## interstitial O near the SiO₂/4H-SiC interfaces on both polar faces, 0.4 Å into the amorphous SiO2 from interface 2, the C face, (000-1), of 4H-SiC against SiO2, bonded to 1 C + 1 Si at charge +1, bonded to 3 Si at charge -2
HISS results
remark: one site in one model; the same calculation in HSE06 missed its lab check
U_eff = E(q+1) + E(q−1) − 2E(q) at q = 0: 5.16 eV
U_eff = E(q+1) + E(q−1) − 2E(q) at q = -1: -0.89 eV

## a Ga vacancy near the interface of pseudomorphic In0.5Ga0.5As on InP(001), 5.2 Å into the In0.5Ga0.5As from interface 1, at a site bonded to 4 As
TASK results
remark: one site in one model; the defect moves or rebonds away from this site; not converged with the cell's size; the same calculation in HSE06 missed its lab check
U_eff = E(q+1) + E(q−1) − 2E(q) at q = +2: -0.57 eV
U_eff = E(q+1) + E(q−1) − 2E(q) at q = +1: 1.46 eV

## substitutional Sc on an Hf site near the amorphous HfO₂/amorphous InGaZn₄O₇ interface, 0.7 Å into the amorphous HfO2 from interface 1, at a site bonded to 5 O
r²SCAN results
remark: one site in one model; involves a charge at which the stack's own anions bond to each other; the same calculation in HSE06 missed its lab check
U_eff = E(q+1) + E(q−1) − 2E(q) at q = 0: 0.17 eV

## Ge vacancy (V_Ge) near the interface of a coherent Si₀.₅Ge₀.₅ film on Si(001), 2.1 Å into the Si0.5Ge0.5 from interface 1, at a site bonded to 4 Si
TASK results
remark: one site in one model; a nearby site is lower; a lower state of another sort isn't counted; not converged with the cell's size; the same calculation in HSE06 missed its lab check
U_eff = E(q+1) + E(q−1) − 2E(q) at q = -1: -0.09 eV

## N_i near the a-Al₂O₃/a-InGaZn₄O₇ interface, 1.7 Å into the amorphous InGaZn4O7 from interface 1, bonded to 1 Al + 2 O at charge +3, bonded to 1 O + 3 Zn at charge -1
HISS results
remark: one site in one model; its depth differs with its charge; the same calculation in HSE06 missed its lab check
U_eff = E(q+1) + E(q−1) − 2E(q) at q = 0: 0.77 eV

## O vacancy near the interface of a HfO₂ and SiO₂ bilayer on Si(001), HfO₂ outermost, 1.8 Å into the amorphous HfO2 from interface 3, the second interface of SiO2 with HfO2, at a site bonded to 3 Hf
HSE06 results
remark: one site in one model; a lower structure may be missing; this method missed its lab check
U_eff = E(q+1) + E(q−1) − 2E(q) at q = +1: 0.29 eV

## extra carbon atom in an interstitial position near the Al₂O₃/SiC(0001) boundary (4H polytype), 5.4 Å into the 4H-SiC from interface 2, the C face, (000-1), of 4H-SiC against Al2O3, bonded to 1 C + 2 Si at charge +2, bonded to 4 Si at charge -2
HISS results
remark: one site in one model; the defect moves or rebonds away from this site; its depth differs with its charge; the same calculation in HSE06 missed its lab check
U_eff = E(q+1) + E(q−1) − 2E(q) at q = -1: -0.11 eV

## O interstitial defect in the vicinity of the monoclinic ZrO₂(001)/a-SiO₂ interface, 2.4 Å into the monoclinic ZrO2 from interface 1, bonded to 1 O at charge +2, bonded to 1 Si + 1 Zr at charge -2
TASK results
remark: one site in one model; includes a wider rearrangement of the stack; the defect moves or rebonds away from this site; not converged with the cell's size; its depth differs with its charge; the same calculation in HSE06 missed its lab check
U_eff = E(q+1) + E(q−1) − 2E(q) at q = +1: -3.79 eV